First-principles data

| crystal | system | method | remark | result |
|---|---|---|---|---|
| amorphous GaZnO_x (Ga/Zn = 2/1) | O atom (bonded to 2 Ga and 1 Zn; 2.96 Å from the defect) at an O vacancy holding two H (charge +2; as one H on metal and a hydroxyl; the missing O was bonded to 2 Ga and 2 Zn; nearest metals Ga at 1.9 Å, Zn at 1.9 Å, Ga at 2.4 Å, Zn at 2.5 Å and Zn at 3.3 Å) | DFT (r2SCAN) | not checked against measurements; a learned potential made the glass; without the cell's charged background, about 0.2 eV higher per unit of positive charge; with the core hole its sign may differ | initial-state O 1s binding-energy shift (relative to its element's mean in the defect-free film) 0.46 eV; initial-state O 1s binding-energy shift (relative to the same atom without the defect) 0.19 eV |
| In2O3 in the amorphous state | O atom (bonded to 4 In; 3.01 Å from the defect) at interstitial H (charge -1; as H on metal; nearest metals In at 1.9 Å, In at 2.0 Å, In at 2.8 Å, In at 3.3 Å and In at 3.6 Å) | DFT (r2SCAN) | not checked against measurements; a learned potential made the glass; usually not the lowest form at this charge; without the cell's charged background, about 0.2 eV higher per unit of positive charge; with the core hole its sign may differ | initial-state O 1s binding-energy shift (relative to its element's mean in the defect-free film) 0.27 eV; initial-state O 1s binding-energy shift (relative to the same atom without the defect) 0.01 eV |
| amorphous InGaO_x (In/Ga = 1/5) | O vacancy (charge 0) | DFT (r2SCAN) | not checked against measurements; a learned potential made the glass; with the core hole its sign may differ; some sites include a lasting rearrangement of the glass | initial-state O 1s binding-energy shift (averaged over the O within 4 Å of the defect, relative to the same atoms without it, mean over 32 sites) -0.01 eV; initial-state O 1s binding-energy shift (averaged over the O within 4 Å of the defect, relative to the same atoms without it, lowest of 32 sites) -0.18 eV; initial-state O 1s binding-energy shift (averaged over the O within 4 Å of the defect, relative to the same atoms without it, highest of 32 sites) 0.18 eV; scatter (1σ) of the initial-state O 1s binding-energy shift (among 32 sites, each averaged over the O within 4 Å of the defect, relative to the same atoms without it) 0.09 eV |
| amorphous GaZnO_x (Ga/Zn = 5/1) | O atom (bonded to 2 Ga and 1 Zn; 2.38 Å from the defect) at interstitial H (charge -1; as H on metal; nearest metals Ga at 1.6 Å, Ga at 1.6 Å, Ga at 2.9 Å, Ga at 3.0 Å and Ga at 3.3 Å) | DFT (r2SCAN) | not checked against measurements; a learned potential made the glass; usually not the lowest form at this charge; without the cell's charged background, about 0.2 eV higher per unit of positive charge; with the core hole its sign may differ | initial-state O 1s binding-energy shift (relative to its element's mean in the defect-free film) -0.33 eV; initial-state O 1s binding-energy shift (relative to the same atom without the defect) -0.21 eV |